Simulation summary

With r2SCAN+rVV10 on r2SCAN geometries, we obtain for one impact of a neutral 25 eV N atom on clean m-HfO2(-111) (incident along the normal, on a line that passes 0.80 Å from O 1.2 Å below the top and 1.59 Å from Hf 1.2 Å below the top, slab at 0 K, at the moment of the greatest force on the projectile) (remark: not checked against measurements; one trajectory, not a mean) a potential energy relative to the slab at rest and the projectile at infinity of 9.06 eV.

Calculations on one impact of a neutral 50 eV Ar atom on bare Si(100), with buckled dimers (p(2×2)) (incident at 30° from the normal, on a line that passes 0.69 Å from Si at the top and 1.27 Å from Si 1.4 Å below the top, slab at 0 K, at the moment of the greatest force on the projectile) with r2SCAN+rVV10 on r2SCAN geometries (remark: not checked against measurements; one trajectory, not a mean) yield a potential energy relative to the slab at rest and the projectile at infinity of 16.95 eV.